r2SCAN+U run on triclinic LiMgVF7 (No. 1), element: Li finished: mean binding energy of the Li = 5.17 eV per atom, mean voltage for removing all the Li = 5.17 V, swelling with the Li, against the emptied crystal = -4.9 %, energy above rivals with all the Li removed = 62 meV per atom, mean voltage of taking out all its Li = 5.17 V